Calculated properties

crystal; functional; shortest center-to-ligand Ge-Cl distance [Å]; maximum centre–ligand Ge–Cl bond distance [Å]; intrinsic atomic orbital charge on the central Ge [e]; net atomic charge of the central germanium atom by Bader partitioning [e]; separation of the two central atoms [Å]
gaseous [GeCl2]2; PBE0-D3(BJ); 2.188; 2.461; 0.57; 1.16; 3.383